Computed values

With r2SCAN+rVV10, we obtain for KScP2S6 [Fdd2, no. 43] an absolute value of eQV_zz/h at the scandium nucleus of 5.00 MHz, a maximum scandium nuclear quadrupole resonance (NQR) frequency of 0.965 MHz, a principal component of the electric field gradient at the phosphorus site of -0.191 ×10²¹ V/m² and an asymmetry parameter η of the P EFG tensor of 0.93.
With r2SCAN, we obtain for MgRu2Al3 [P4/mmm] an absolute value of eQV_zz/h at the ruthenium nucleus of 3.33 MHz and a maximum ruthenium nuclear quadrupole resonance (NQR) frequency of 1.00 MHz.
With r2SCAN+rVV10, we obtain for C12H15ClFN [P21, no. 4] an absolute value of eQV_zz/h at the chlorine nucleus of 4.79 MHz, a maximum chlorine nuclear quadrupole resonance (NQR) frequency of 2.41 MHz, a principal component of the electric field gradient at the fluorine site of 27.4 ×10²¹ V/m² and an asymmetry parameter η of the F EFG tensor of 0.18.
Calculations on strontium magnesium tetrafluoride [Cmc21, no. 36] with r2SCAN yield an absolute value of eQV_zz/h at the magnesium nucleus of 0.810 MHz and a maximum magnesium nuclear quadrupole resonance (NQR) frequency of 0.240 MHz.
With r2SCAN, we obtain for Sc3CuAu2Zn3 [P-62m] an absolute value of eQV_zz/h at the copper nucleus of 3.87 MHz, a maximum copper nuclear quadrupole resonance (NQR) frequency of 1.93 MHz, a principal component of the electric field gradient at the zinc site of -0.93 ×10²¹ V/m², an asymmetry parameter η of the Zn EFG tensor of 0.88, an absolute value of eQV_zz/h at the zinc nucleus of 2.75 MHz and a maximum zinc nuclear quadrupole resonance (NQR) frequency of 0.740 MHz.
With r2SCAN+rVV10, we obtain for C16H19BrO2S [P-1, no. 2] an absolute value of eQV_zz/h at the bromine nucleus of 547 MHz and a maximum bromine nuclear quadrupole resonance (NQR) frequency of 273 MHz.
Calculations on UCuGe [P-6m2] with r2SCAN yield an absolute value of eQV_zz/h at the germanium nucleus of 3.02 MHz and a maximum germanium nuclear quadrupole resonance (NQR) frequency of 0.470 MHz.
Calculations on In2TiBr2Cl4 [C2/m, no. 12] with r2SCAN+U+rVV10 yield an absolute value of eQV_zz/h at the titanium nucleus of 15.2 MHz, a maximum titanium nuclear quadrupole resonance (NQR) frequency of 3.25 MHz, a principal component of the electric field gradient at the bromine site of 13.9 ×10²¹ V/m², an asymmetry parameter η of the Br EFG tensor of 0.00, an absolute value of eQV_zz/h at the bromine nucleus of 104 MHz and a maximum bromine nuclear quadrupole resonance (NQR) frequency of 52.1 MHz.